Simulation summary

formula	space group	theory	result
tetragonal Ir2LaSi2N	No. 139	DFT (r2SCAN)	bandwidth of hyperbolic dispersion 0.05 eV; average interband ε₂ between 800 and 2500 nm 3.1
C18H28F6O6Zn	P-1	r²SCAN+rVV10	Zn 3d orbital occupancy per atom 10; centre of gravity of the occupied Zn 3d states with respect to the top of the valence band -4.07 eV; H 1s orbital occupancy per atom 0.7; centre of gravity of the occupied H 1s states with respect to the top of the valence band -4.85 eV; C 2p orbital occupancy per atom 2.7; centre of gravity of the occupied C 2p states with respect to the top of the valence band -4.75 eV